DFT results

Q: What does r2SCAN ΔSCF on HSE06 geometries give for an O atom (bonded to 3 Hf at 1.97 to 2.22 Å; 1.9 Å into the orthorhombic HfO2 from the interface) in a stack of orthorhombic HfO2(100)/amorphous Al2O3 stack (remark: atoms' shifts narrowly missed their lab check; one small model of the interface)?
A: The O 1s binding energy shift with respect to the average peak position within the orthorhombic HfO2 is -0.10 eV.

Q: What does optB88-vdW//rev-vdW-DF2 give for CH2C(CH2)O adsorbed on the Ir(111) surface (remark: the same calculation in rev-vdW-DF2 missed its lab check)?
A: The formation energy relative to CH4(g), H2O(g) and H2(g) is 2.13 eV.

Q: What does B2GP-PLYP-D3(BJ)//ωB97X-D3(BJ) give for the gas-phase dissociative electron attachment e⁻ + HfCpF → HfF⁻ + Cp (remark: not checked against measurements)?
A: The E_th (thermochemical, 0 K) is 4.36 eV.

Q: What does ωB97M-V/SMD//B3LYP-D4 give for the second TS of Si-N bond scission by the OH⁻ ion in aqueous solution (Si(NH2)2(OH)-NHSiH3 cluster model of silicon nitride) (1 further explicit water, etchant at 1 mol/L, associative path; at this point: Si-N breaks and 2 H transfers)?
A: The Si-N WBO (bond to leaving group) is 0.41, the IAO-derived charge of the silicon center is 1.74 e and the net atomic charge of the leaving N from IAO population analysis is -1.05 e.

Q: What does HSE06 give for nitrogen vacancy near the Al2O3/Al0.25Ga0.75N(0001) interface (1.5 Å into Al0.25Ga0.75N from interface 1, Ga face (0001) of Al0.25Ga0.75N against Al2O3, site bonded to 1 Al + 3 Ga) (remark: one site in one model)?
A: The net spin moment of the cell at charge -2 is 1 μ_B, the shortest distance between neighboring atoms across the vacancy, Al-Ga, charge state -2 is 2.73 angstrom and the largest local magnetic moment by Hirshfeld analysis, on Ga, charge state -2 is 0.22 μ_B.

Task: estimate the PBEsol ΔSCF on HSE06 geometries result for an N atom (bonded to 3 Si at 1.74 to 1.82 Å; 1.8 Å from the defect's centre; 1.8 Å into the amorphous Si3N4 from the interface at the N face (000-1) of Al0.25Ga0.75N) at a Si dangling bond (backed by three N) (charge 0; spin moment 1 μB; 1.0 Å into the amorphous Si3N4 from the interface at the N face (000-1) of Al0.25Ga0.75N) in a stack of Si3N4/Al0.25Ga0.75N structure with polar interfaces (remark: atoms' shifts narrowly missed their lab check; one small model of the interface; the mean of any spin-split line).
Answer: defect-induced shift in the N 1s binding energy of the same atom -0.07 eV

Task: estimate the ωB97M-V//ωB97X-D3(BJ) result for the vapor-phase oxidative addition (OA) step Ru(CO)3 + NH3 → RuH(NH2)(CO)3 (remark: this method missed its lab check on activation energies).
Answer: enthalpy of activation at 298 K (singlet pathway, from separated reactants) -28.5 kJ mol⁻¹

Q: What does r2SCAN+rVV10//rev-vdW-DF2 give for the reaction Mo(CH2CHCH2)(CO)2* → Mo(CO)2* + CH2CHCH2* on Mo(321) (remark: this method puts whole depositions too far uphill)?
A: The reaction energy for separately adsorbed reactants and products is -0.16 eV.

Task: estimate the HSE06 on r2SCAN geometries result for a Zn atom (bonded to 4 O; 3.52 Å from the defect) at interstitial H (charge -1; as H on metal; nearest metals Zn at 1.7 Å, Zn at 2.0 Å, Zn at 2.2 Å, Zn at 3.0 Å and Ga at 3.2 Å) in amorphous gallium-zinc oxide (1:5 Ga:Zn) (remark: such values missed their lab check; a learned potential made the glass; usually not the lowest form at this charge).
Answer: QCC C_Q for Zn-67 -11.9 MHz

Task: estimate the r2SCAN+rVV10 result for the reaction SiH3CH3(g) → SiH3* + CH3* (dissociative adsorption) at two neighbouring top atoms (bare Si and bare Si) on Si(111) surface with all other surface sites capped by H (lateral cell area of 1.15 nm²).
Answer: Si–Si distance for the bond formed in the reaction, in the product 2.34 angstrom and bond distance of the new C-Si bond in the product state 1.89 angstrom

Task: estimate the DD-RSH-CAM result for a W interstitial in InSb (remark: this charge state isn't settled).
Answer: d_NN(W–Sb) at q = +2 2.79 angstrom and d_NN(W–In) at q = +1 2.72 angstrom

Task: estimate the r2SCAN + Boltzmann transport (3- and 4-phonon and isotope scattering) result for monoclinic HfO2 (c > b > a) (remark: not checked against measurements; the host's anharmonic force constants fit less well than usual).
Answer: lattice thermal conductivity along the a axis at 300 K 13.2 W/m-K, lattice contribution to the thermal conductivity along [010] at 300 K 14.7 W/m-K and lattice thermal conductivity κ_L along c* at 300 K 11.2 W/m-K
In the lab, it shows a thermal conductivity of 1.14 W/(m K) (monoclinic).

Task: estimate the binary-encounter-Bethe (BEB) theory on Hartree-Fock orbitals with an ωB97M-V threshold result for gaseous Ti(NMe2)3 (name: tris(dimethylamido)titanium) (remark: not checked against measurements; Hartree-Fock's electronic state may differ from DFT's).
Answer: total electron-impact ionization cross section Q_ion(50 eV) 25.5 Å², total electron-impact ionization cross section Q_ion(70 eV) 27.1 Å², total electron-impact ionization cross section Q_ion(100 eV) 26.6 Å², total electron-impact ionization cross section Q_ion(200 eV) 21.3 Å², total electron-impact ionization cross section Q_ion(500 eV) 12.6 Å² and total electron-impact ionization cross section Q_ion(1000 eV) 7.64 Å²

Q: What does PBEsol ΔSCF on r2SCAN geometries give for the O-O pair (O_i–O_i) in β-Ga2O3 (charge -2, atom: O with 1 O at 1.43 Å and 2 Ga at 1.89 to 2.10 Å, part of the defect) (remark: such values missed their lab check)?
A: The O 1s XPS chemical shift vs. the mean of all oxygen sites in the defect-free crystal is 0.40 eV.

Q: What does r2SCAN+rVV10 give for the reaction Hf-O + H2O → Hf-OH + H-O of one molecule with one Hf-O bond in Hf2Si2O5N2 glass (at one 1.89 Å bond picked as typical, with the attacked Hf bonded to 3 O and 2 N, and the leaving O to 1 Si and 1 Hf at an angle of 157° to the bond, with the molecule beside it, before it reacts) (remark: a learned potential made the glass)?
A: The net charge on the attacked Hf by Bader partitioning is 2.57 e, the Bader charge on the leaving O atom is -1.45 e, the QTAIM charge of the molecule's O atom is -1.26 e and the Bader charge of the transferred hydrogen is 0.64 e.

Task: estimate the transition-state theory on ωB97M-V//r2SCAN+rVV10 result for bis(cyclopentadienyl)ruthenium adsorbed on a full inhibitor layer of (dimethylamino)trimethylsilane (bound by SiMe3(NMe2) + H* → SiC3H9* + C2H7N; 2.8 per nm²) on amorphous SiO2 with 4.1 OH per nm² (1.45 nm² cell, gas at 10 Pa) (remark: not checked against measurements; one patch of a glass that a learned potential made; the slab has a lower form; with estimated vibrations).
Answer: base-10 logarithm of the equilibrium fractional coverage of the intact adsorbate at 250 °C, without reactions -7.0